Computed values

## W₃Si₂Ge₄ (C2, #5)
r2SCAN results
volume: 14.5 Å³ per atom

## ZrHfN2 (Pmmn)
PET-MAD-S 1.6 (machine-learned potential) results
remark: without LO-TO splitting
highest zone-center phonon frequency: 510 cm⁻¹

## intermetallic Zr₂MoPd (P4/mmm, #123), in the Ti₂MoPd lattice
PBEsol results
remark: without LO-TO splitting
highest zone-center phonon frequency: 288 cm⁻¹

## WTiSSe₃ (P3m1, #156)
r²SCAN+rVV10 results
lowest optical phonon at the zone centre (negative if imaginary): 23.98 cm⁻¹

## HfAgCu4 (F-43m)
MACE-MPA-0 (machine-learned potential) results
bulk modulus: 132 GPa

## TaNb2Sb3 (Imm2), at 3 GPa
PBEsol results
volume: 20.3 Å³ per atom

## ordered Sr₀.₅Ca₀.₅TiN₂ (P4mm, #99)
HSE06 results
lattice constant a: 3.822 Å
lattice constant c: 7.600 Å
density: 4.181 g/cm³
mean distance to the nearest neighbour: 2.036 Å

## Pb₃S₂Se (C2/c, #15), biaxial ε_∥ = -0.8%, (001) plane
WC results
calculated smallest direct gap: 0.285 eV